{"compound": "Ag3 Au6 Zn1", "space_group": "P2₁/m", "method": "r²SCAN", "shear modulus G [GPa]": 24, "tensile modulus [GPa]": 69}
{"compound": "TlLu7Ge4O20", "space_group": "P-1", "method": "r²SCAN", "shear modulus G [GPa]": 46, "tensile modulus [GPa]": 120}
{"compound": "NbRuGe", "space_group": "Pnma", "method": "r²SCAN", "shear modulus G [GPa]": 82, "tensile modulus [GPa]": 218}
{"compound": "Ga5 Os2 Si1", "space_group": "Pnnm", "method": "r²SCAN", "shear modulus G [GPa]": 53, "tensile modulus [GPa]": 142}
{"compound": "As1 La1 Sr1 Te1", "space_group": "R3m", "method": "r²SCAN+rVV10", "shear modulus G [GPa]": 32, "tensile modulus [GPa]": 78}
{"compound": "Y4N3", "space_group": "R-3m", "method": "r²SCAN+rVV10", "shear modulus G [GPa]": 65, "tensile modulus [GPa]": 164}
{"compound": "Hg1 Se3", "space_group": "C2", "method": "r²SCAN+rVV10", "shear modulus G [GPa]": 13, "tensile modulus [GPa]": 33}
{"compound": "Ta3Co3GaSiAs", "space_group": "P212121", "method": "r²SCAN", "shear modulus G [GPa]": 120, "tensile modulus [GPa]": 308}
{"compound": "Al1 Ga1 Ge6 Pt8", "space_group": "Pm", "method": "r²SCAN", "shear modulus G [GPa]": 66, "tensile modulus [GPa]": 175}
{"compound": "Ge1 Nb1 Ru2", "space_group": "I4/mmm", "method": "r²SCAN", "shear modulus G [GPa]": 83, "tensile modulus [GPa]": 224}
{"compound": "RbBaTa2Nb3O9", "space_group": "P4mm", "method": "r²SCAN", "shear modulus G [GPa]": 121, "tensile modulus [GPa]": 303}
{"compound": "Bi3 In1 S6", "space_group": "R3m", "method": "r²SCAN+rVV10", "shear modulus G [GPa]": 17, "tensile modulus [GPa]": 43}
{"compound": "Bi1 Cs2 Se3 Tl1", "space_group": "P1̄", "method": "r²SCAN+rVV10", "shear modulus G [GPa]": 5, "tensile modulus [GPa]": 13}
{"compound": "CaMg6Cu6", "space_group": "Immm", "method": "r²SCAN", "shear modulus G [GPa]": 32, "tensile modulus [GPa]": 83}
{"compound": "Al9 Au2 Ba3 Pt1", "space_group": "P4/nmm", "method": "r²SCAN", "shear modulus G [GPa]": 36, "tensile modulus [GPa]": 93}
{"compound": "Al2 Ba1 Ge1 Zr12", "space_group": "Cmcm", "method": "r²SCAN", "shear modulus G [GPa]": 33, "tensile modulus [GPa]": 82}